First-principles data

When the (110) surface of Ta2SnO6 in C2/m (14.1 Å film) is calculated with HISS+SOC (remark: doubtful: it includes the strain energy of another functional's geometry), the surface formation energy is 0.5 J m⁻². We ran optB88-vdW on the (110) surface plane of Ru4Rh5 in I4/mmm, tetragonal (slab thickness = 11.3 Å) (remark: doubtful: it includes the strain energy of another functional's geometry) and found that its surface formation energy is 3.2 J m⁻². When a neutral Mo-on-Se antisite (next to 2 Mo and 1 W) in WMoS2Se2 in Pmm2 (24-atom cell) is calculated with r2SCAN+rVV10, the mean radial shift ⟨Δr⟩ of the defect's first neighbours (negative if inward) is -0.060 Å and the maximum atomic displacement in the host lattice is 0.066 Å. When the (100) surface plane of Pb2SnS3 in Imm2, orthorhombic (slab thickness = 8.3 Å) is calculated with sX-LDA, the conduction band minimum below the vacuum level is 3.6 eV. When the (010) surface plane of Sc5BiSe4 in Immm, orthorhombic (slab thickness = 8.3 Å) is calculated with DFT-PBEsol, the workfunction is 3.2 eV. When the (110) surface plane of In2GaAlSe6 in C2/c, monoclinic (slab thickness = 8.7 Å) is calculated with HSEsol, the ionization potential is 6.5 eV. We ran DFT-PBEsol on the (11-20) surface of AlNbCN in P3m1 (9.7 Å film) and found that its near-Fermi-level density of states (DOS, window half-width ≈ 0.2 eV) is 0.350 states/eV per atom. We ran DFT-PBEsol on RuRhCoAl in P3m1, trigonal and found that its ΔE_f is -0.2 eV per atom. When Mg3Ir2CdSi2 in Cm, monoclinic is calculated with DFT-r2SCAN, the near-Fermi-level density of states (DOS, window half-width ≈ 0.4 eV) is 0.205 states/eV per atom. We ran rVV10 on a nanosheet of GaAlSeS in P3m1, trigonal (1 ML) and found that its calculated direct gap E_g,dir is 2.084 eV. We ran DFT-r2SCAN on a neutral In-site vacancy (V_In) in Hf6In2N in Fm-3m, cubic (simulation box of 36 atoms) and found that its mean radial shift ⟨Δr⟩ of the defect's first neighbours (negative if inward) is 0.022 Å and its maximum atomic displacement in the host lattice is 0.055 Å. We ran DFT-r2SCAN on the (010) surface of Ru2Co3Ni2 in Cm (8.9 Å film) (remark: doubtful) and found that its surface formation energy is 2.5 J m⁻².